DFT results

MoS4 (molybdenum tetrasulfide) [Pm, no. 6]; r²SCAN+rVV10; net spin moment 0.00 μB per atom
orthorhombic lithium indium diselenide; r²SCAN+rVV10; net spin moment 0.00 μB per atom
CrO7RuSb [P1, no. 1]; r²SCAN+U+rVV10 (remark: the magnetic order is undecided); net spin moment 0.00 μB per atom
La2Fe3Sn5 [C2/m]; r2SCAN; net spin moment 0.00 μB per atom